Computed values

formula	symmetry	theory	result
CeMgTcN$_{3}$	P2$_{1}$/m	r2SCAN	quadrupole coupling size (Tc) 27.1 MHz; highest NQR line (Tc) 4.50 MHz
K$_{2}$S$_{2}$O$_{7}$	C2/c	r2SCAN	electron density of states mass 0.59 m_e; effective density of conduction states at 300 K 1.1e+19 per cm³; distance to the next conduction band 1.08 eV; hole mass 31 m_e; hole density of states mass 27 m_e; effective density of valence states at 300 K 3.5e+21 per cm³